Crystal & Symmetry & System & Functional & Remark & Result \\
\hline
SrTiV2O8 & P-3m1 & - & DFT-HSE06 & - & lattice constant a 5.488 Å; lattice constant c 6.730 Å; density 3.456 g/cm³; mean distance to the nearest neighbour 1.786 Å; shortest distance from V to its first shell of neighbours 1.625 Å; longest distance from V to its first shell of neighbours 1.723 Å \\
ZrMn$_{2}$Cd$_{3}$ & P4/mmm & - & DFT-r2SCAN & - & density of states within about 0.4 eV of the Fermi level 0.540 states/eV per atom; largest spin moment on one atom 3.916 μB \\
Pt2NiCu2Al5 & Cm & - & EAM (force field) & doubtful: it relaxed to a cell whose proportions differ from the given one's by over 8% & volume 15.2 Å³/atom \\
HfNbSnS$_{6}$ & P$\bar{3}$1c & - & HSE06+D3(BJ) & doubtful: it includes the strain energy of another functional's geometry & energy relative to the P312 order 1.345 meV/atom \\
BaCaAl$_{2}$O$_{5}$ & Cm & using the SrCaAl$_{2}$O$_{5}$ cell parameters & DFT-PBEsol & doubtful & hole mass (harmonic mean over directions) 1.569 m_e \\
CH3SiNO & Pnma & - & r2SCAN+D3(BJ) & - & calculated band gap 6.24 eV \\
MgCdO2 & P4/mmm & - & DFT-r2SCAN & - & shear modulus (Hill average) 75.92 GPa; Young's modulus (Hill average) 195.9 GPa; elastic constant C11 263.2 GPa; elastic constant C12 96.96 GPa; elastic constant C13 108.2 GPa \\
Pt5Ru & Cmmm & - & DFT-r2SCAN & - & density of states within about 0.2 eV of the Fermi level 1.501 states/eV per atom \\